Calculated properties

| Crystal | System | Theory | Remark | log10 of the ratio of the uptake rate on W(110) to that on Si3N4 at 150 °C | log10 of the ratio of the uptake rate on W(110) to that on Si3N4 at 250 °C | log10 of the ratio of the uptake rate on W(110) to that on Si3N4 at 350 °C |
|---|---|---|---|---|---|---|
| clean W(110) vs. a-Si3N4 bearing 4.3 NH2/nm² and 4.3 NH/nm² | initial uptake of bis(diethylamino)silane after the inhibitor (dimethylamino)trimethylsilane (100 Pa; a full layer wherever it stays), precursor gas at 10 Pa | transition-state theory on rev-vdW-DF2//r2SCAN+rVV10 (no better than guessing on published processes) | this method missed its lab check on sticking probabilities; first steps on ideal surfaces, not a film's selectivity; one patch of a glass that a learned potential made; the slab has a lower form; this approach missed its lab check on selectivity; uptake on W(110) is rough | 4.1 | 3.3 | 2.9 |